First-principles data

Task: estimate the derived from the RPA on a second structure type (on r2SCAN's orbitals) result for AcP (space group P63/mmc).
Answer: absolute RPA energy difference from the rock-salt form 250 meV per atom

Task: estimate the derived from the RPA on a second structure type (on r2SCAN's orbitals) result for LiCl (space group P63mc).
Answer: absolute RPA energy difference from the rock-salt form 3 meV per atom

Q: What does derived from the RPA on a second structure type (on r2SCAN's orbitals) give for cubic GaAs?
A: The absolute RPA energy difference from the rock-salt form is 403 meV per atom.

Q: What does derived from the RPA on a second structure type (on r2SCAN's orbitals) give for MgTe (space group F-43m)?
A: The absolute RPA energy difference from the rock-salt form is 49 meV per atom.

Q: What does derived from the RPA on a second structure type (on r2SCAN's orbitals) give for wurtzite LiBr?
A: The absolute RPA energy difference from the rock-salt form is 3 meV per atom.